Crystal & Space group & Case & Functional & Result \\
\hline
Ir$_{7}$Ni & Fm$\bar{3}$m, cubic & - & DFT (PBEsol) & average DOS within approximately ±0.2 eV of the Fermi level 1.106 states/eV per atom; spin polarization ratio near the Fermi energy 2.23 %; isotropic shear modulus μ (Hill approximation) 210.4 GPa; isotropic Young's modulus in the Voigt–Reuss–Hill (VRH) scheme 529.4 GPa; C$_{11}$ 575.5 GPa; C$_{12}$ 258.8 GPa \\
Cr3Si-type Nb$_{3}$Pt & - & -3% biaxial strain in the (110) plane & PBEsol+SOC & average DOS within approximately ±0.2 eV of the Fermi level 1.174 states/eV per atom \\